Crystal; Space group; Case; Theory; Electronic density of states near the Fermi level (within about 0.2 eV) [states/eV per atom]
ordered W0.5Mo0.5; Cmme; (0 1 0) face, slab thickness = 8.9 Å; LDA; 0.821